{"formula": "La4Ru2Ag5", "sg": "P2/m", "xc": "r2SCAN meta-GGA", "shortest Ru–Ru distance [Å]": 2.52, "shortest Ru–Ag bond length [Å]": 2.78, "shortest Ag–Ag distance [Å]": 2.82, "shortest La–Ru bond length [Å]": 2.85}
{"formula": "Mg3Fe4Mo6O24", "sg": "P-1", "xc": "r²SCAN+U", "shortest Mo–O bond length [Å]": 1.73, "shortest Fe–O bond length [Å]": 1.97, "shortest Mg–O bond length [Å]": 2.00}
{"formula": "V4O5F7", "sg": "P1", "xc": "r²SCAN+U", "shortest V–O bond length [Å]": 1.63, "shortest V–F bond length [Å]": 1.87}
{"formula": "Zn3InGaO6", "sg": "Cm", "xc": "r2SCAN meta-GGA", "shortest Ga–O bond length [Å]": 1.81, "shortest Zn–O bond length [Å]": 1.93, "shortest In–O bond length [Å]": 2.17}
{"formula": "CsGeB3O7", "sg": "Pna21", "xc": "r2SCAN meta-GGA", "shortest B–O bond length [Å]": 1.35, "shortest Ge–O bond length [Å]": 1.73, "shortest Cs–O bond length [Å]": 2.99}
{"formula": "metamunirite (NaVO3)", "xc": "r2SCAN meta-GGA", "shortest V–O bond length [Å]": 1.63, "shortest Na–O bond length [Å]": 2.32}
{"formula": "Rb4Ca3Cl10", "sg": "I4/mmm", "xc": "r²SCAN+rVV10", "shortest Ca–Cl bond length [Å]": 2.66, "shortest Rb–Cl bond length [Å]": 3.19}
{"formula": "MgNiNpO6", "sg": "C2/c", "xc": "r²SCAN+U", "shortest Ni–O bond length [Å]": 1.87, "shortest Np–O bond length [Å]": 1.96, "shortest Mg–O bond length [Å]": 2.09}
{"formula": "SrMg9Ag2", "sg": "I4_1/amd", "xc": "r2SCAN meta-GGA", "shortest Mg–Ag bond length [Å]": 2.88, "shortest Sr–Mg bond length [Å]": 3.74}
{"formula": "Co3Pt", "sg": "Pmmn", "xc": "r2SCAN meta-GGA", "shortest Co–Co distance [Å]": 2.47, "shortest Co–Pt bond length [Å]": 2.57}
{"formula": "CH5S", "sg": "Cc", "xc": "r²SCAN+rVV10", "shortest C–H bond length [Å]": 1.09, "shortest H–S bond length [Å]": 1.35}
{"formula": "YMg2ZnSn2", "sg": "Pmc2_1", "xc": "r2SCAN meta-GGA", "shortest Zn–Sn bond length [Å]": 2.75, "shortest Mg–Sn bond length [Å]": 2.85, "shortest Y–Sn bond length [Å]": 3.07}
{"formula": "MgIrPdZn", "sg": "Pmmm", "xc": "r2SCAN meta-GGA", "shortest Ir–Zn bond length [Å]": 2.63, "shortest Mg–Pd bond length [Å]": 2.63}
{"formula": "Tl2NiCl2F2", "sg": "C2/m", "xc": "r²SCAN+U+rVV10", "shortest Ni–F bond length [Å]": 1.97, "shortest Ni–Cl bond length [Å]": 2.45, "shortest Tl–F bond length [Å]": 2.57}
{"formula": "Ta6CrRu", "sg": "I4/mmm", "xc": "r2SCAN meta-GGA", "shortest Ta–Cr bond length [Å]": 2.73, "shortest Ta–Ru bond length [Å]": 2.73, "shortest Ta–Ta distance [Å]": 2.82}
{"formula": "MnCuAuZn", "sg": "F-43m", "xc": "r2SCAN meta-GGA", "shortest Cu–Zn bond length [Å]": 2.66, "shortest Mn–Au bond length [Å]": 2.66, "shortest Mn–Cu bond length [Å]": 2.66}
{"formula": "Li3Tb2YS6", "sg": "C2/m", "xc": "r2SCAN meta-GGA", "shortest Li–S bond length [Å]": 2.73, "shortest Y–S bond length [Å]": 2.73, "shortest Tb–S bond length [Å]": 2.74}
{"formula": "Hf3Co8Au", "sg": "P3m1", "xc": "r2SCAN meta-GGA", "shortest Co–Co distance [Å]": 2.38, "shortest Hf–Co bond length [Å]": 2.75, "shortest Co–Au bond length [Å]": 2.82}
{"formula": "ScMgCo", "sg": "I4mm", "xc": "r2SCAN meta-GGA", "shortest Sc–Co bond length [Å]": 2.64, "shortest Mg–Co bond length [Å]": 2.73}
{"formula": "Sc2MgMo", "sg": "Pmmm", "xc": "r2SCAN meta-GGA", "shortest Sc–Mo bond length [Å]": 2.85, "shortest Sc–Mg bond length [Å]": 3.23}
{"formula": "ordered Mg0.5Zn0.5Pt", "sg": "P4/mmm", "xc": "r2SCAN meta-GGA", "shortest Pt–Zn bond length [Å]": 2.65, "shortest Mg–Pt bond length [Å]": 2.75}
{"formula": "KLi2YI6", "sg": "R3", "xc": "r²SCAN+rVV10", "shortest Li–I bond length [Å]": 2.92, "shortest Y–I bond length [Å]": 3.03, "shortest K–I bond length [Å]": 3.34}
{"formula": "Fe2Pt9In", "sg": "P4/mmm", "xc": "r2SCAN meta-GGA", "shortest Fe–Pt bond length [Å]": 2.71, "shortest Pt–Pt distance [Å]": 2.72, "shortest Pt–In bond length [Å]": 2.79}
{"formula": "InRhPuO6", "sg": "P-31c", "xc": "r2SCAN meta-GGA", "shortest Rh–O bond length [Å]": 2.02, "shortest Pu–O bond length [Å]": 2.09, "shortest In–O bond length [Å]": 2.18}